Calculated properties

| Crystal | Space group | Functional | Remark | Result |
|---|---|---|---|---|
| cubic RhPSe | P2₁3, No. 198 | r²SCAN | - | Poisson's ratio (Voigt–Reuss–Hill average) 0.230; aggregate compressional wave velocity V_P 6.457 km s⁻¹; v_t (polycrystal) 3.822 km s⁻¹; θ_D from the mean sound velocity 495.4 K |
| monoclinic ordered Sr₀.₅Ca₀.₅AuSb | Cm, No. 8 | r²SCAN | doubtful: the cell and its end members may not have kept one structure | energy of mixing ΔE_mix (reference states: SrAuSb and CaAuSb, both in space group P6̄m2) 6.935 meV per atom |